Simulation summary

* alpha-quartz SiO₂ [P3₂21, No. 154], Al-for-Si substitution neighboring a S-for-O substitution (Al(Si)–S(O)), charge 0, spin 1/2, about C1 symmetry, nucleus: O with 1 Si at 1.59 Å and 1 Al at 1.71 Å, 2.85 Å from the atom with the most spin: DFT-HSE06 ¹⁷O A_iso -13.0 MHz, A_dip(¹⁷O) (A∥ = A_iso + 2A_dip) -7.43 MHz, ¹⁷O quadrupole coupling constant -3.38 MHz, asymmetry parameter η 0.20, net unpaired spin inside the atomic Voronoi polyhedron 0.043 electrons, atomic s spin population ρs (PAW sphere) 0.002 electrons
* Hf [P6₃/mmc, No. 194], Rh hopping between interstitial positions: optB86b-vdW on r2SCAN geometries (remark: the same calculation in r2SCAN missed its lab check) maximum saddle-point energy along the path, referenced to the guest atom on a substitutional site 1.87 eV
* adsorbate-free MgO(100), etch step PF3(g) → F (on 2 Mg) + PF2 (on 2 Mg and 1 O), with the surface's Mg-O parted (PF3 breaking its P-F bond), periodic slab with a lateral area of 1.41 nm²: RPBE//r2SCAN+rVV10 (remark: not checked against measurements; the path starts from an adduct; the saddle covers only a later part of the step; the saddle may be that of another motion) Ea from the start of the path 0.78 eV, ΔE‡ measured from the separated reactants 0.40 eV
* gas-phase ion-pair formation e⁻ + Mg(tBu)2 → Mg(tBu)⁻ + tBu⁺ + e⁻: ωB97M-V//ωB97X-D3(BJ) (remark: not checked against measurements) minimum energy thermochemically required for the reaction at 0 K 7.59 eV